Simulation summary

* gas-phase dissociative ionization e⁻ + Hf(CF3)(NMe2)3 → Hf(CF3)(NMe2)2 + NMe2⁺ (rearranged) + 2 e⁻: ωB97M-V//ωB97X-D3(BJ) (remark: not checked against measurements) reaction threshold energy from thermochemistry at 0 K 10.13 eV
* gas-phase dissociative electron attachment e⁻ + BBr3(NHMe2) → BBr2(NHMe2) + Br⁻: ωB97M-V//ωB97X-D3(BJ) (remark: not checked against measurements) reaction threshold energy from thermochemistry at 0 K 0.94 eV